Computed values

crystal; symmetry; case; functional; remark; result
Al1 Ga3 N4; #8; -; MACE-MPA-0 (machine-learned potential); -; mean atomic volume 11.4 Å³ per atom
Al1 Ga1 N2; #31; -; HSE06@PBE; -; calculated VBM–CBM gap 4.28 eV
Al1 As1 B3 P3; #156; -; GGA-PBEsol; -; "density ρ 3.359 g/cc; average nearest-neighbor distance 2.031 Å; a-axis lattice constant 3.363 Å; cell length c 11.47 Å; average of the 4 shortest interatomic distances from the B site 2.039 Å"
Ca1 Mn4 Nd3 O12; #6; -; PBE+U; -; E_form -2.87 eV/atom
V2Co3Cu3; C2/m; -; RPBE; -; mean density of states in a window of roughly ±0.2 eV centred on EF 0.642 states/eV per atom
Cd3 Pt3 Sn2; #6; +1% uniaxial strain along [001]; GGA-PBEsol; -; "longest center-to-vertex distance in the Sn coordination polyhedron 2.940 Å; avg. transverse strain εT -0.316 %"
Cl2 K1 Rb1; #123; +1.5% uniaxial strain along [100]; GW (G₀W₀@PBE); -; calculated VBM–CBM gap 7.64 eV
rock-salt TaC; Fm-3m; -; DFT-LDA; -; "mean density of states in a window of roughly ±0.2 eV centred on EF 0.315 states/eV per atom; mean carrier speed at the Fermi energy 9.533 10⁵ m/s"
C1 N3 Nb2 V2; #44; +1.5% uniaxial strain along [001]; LDA+SOC; -; mean density of states in a window of roughly ±0.2 eV centred on EF 0.513 states/eV per atom
As2 Li1 Mn1 Sr1; #119; -; PET-OMat-S (machine-learned potential); -; E_form -0.70 eV/atom
B2 TiCu; Pm-3m; -; vdW-DF-cx; doubtful; "mean density of states in a window of roughly ±0.2 eV centred on EF 0.870 states/eV per atom; spin polarisation in the vicinity of the Fermi level -6.93 %"
Ag3 Ti1; #221; -; MACE-MPA-0 (machine-learned potential); -; bulk modulus B 85 GPa